Calculations on an O atom (neighbours Ga at 1.85 Å (which has 4 O), In at 2.15 Å (6 O), In at 2.37 Å (4 O), In at 2.44 Å (4 O); 3.06 Å from the defect) at an O vacancy (charge 0; the missing O was bonded to 2 In and 1 Zn; nearest metals In at 1.7 Å, In at 2.0 Å, Zn at 2.6 Å, Ga at 3.4 Å and Ga at 3.7 Å) in amorphous InGaZnO$_4$ (a-InGaZnO$_4$) (convolved with a 1 eV broadening function, energies calibrated on the observed peak of ZnO) with LAK with a full core hole on r²SCAN geometries (remark: not checked against measurements; a learned potential made the glass) yield an oxygen K-edge photoabsorption cross section at peak 1 of 4 of 0.87 Mb, a cross section at the 2nd of 4 maxima in the O K-edge NEXAFS of 0.87 Mb, an O K-edge XANES peak cross-section (peak 3 of 4) of 0.63 Mb and a photoabsorption cross-section σ at O K-edge peak 4 of 4 of 0.35 Mb.